Within r2SCAN+U, Rb₂Cu(H₂P₂O₇)₂·2H₂O (P1̄, No. 2) is found to have a magnetic moment per atom of 0.03 μB/atom. Within DFT (r2SCAN), La3Zn4Ge4 (Immm) is found to have a shortest Zn–Ge bond length of 2.44 Å, a shortest La–Zn bond length of 3.23 Å and a shortest La–Ge bond length of 3.26 Å.